| Compound | Symmetry | Theory | Electronic density of states near the Fermi level (within about 0.2 eV) [states/eV per atom] |
|---|---|---|---|
| monoclinic HfTa2Nb2C5 | Cm | r2SCAN meta-GGA | 0.298 |